hexagonal GaNi₂ (P6₃/mmc), (11-20) facet, GaNi2-terminated, with GaNi2 beneath
functional: DFT-r2SCAN
surface energy per unit area: 1.8 J m⁻²